Computed values

At the r2SCAN+rVV10 level, the band of the symmetric Si-Cl stretch of Cl bonded to Si (one mode per cell) at the reacting site before the step O-H* + O-SiCl3* → (O)2SiCl2* + HCl (earlier: SiCl4 binds at O-H and loses Cl as HCl) on amorphous SiO2 with 4.1 OH per nm² (1.5 nm² cell) (remark: one small patch, and a learned potential made the glass; less sure, as it couples to atoms that were held) shows a band composition (share of the assigned motion) of 80 %.